Calculated properties

compound & symmetry & theory & volume per atom [Å³ per atom] \\
\hline
orthorhombic Y$_{2}$AgAuTe & Amm2, orthorhombic & r2SCAN-L & 27 \\
monoclinic Sr$_{2}$Ca$_{2}$Mg$_{2}$As$_{3}$P & Cm, monoclinic & PBEsol & 25 \\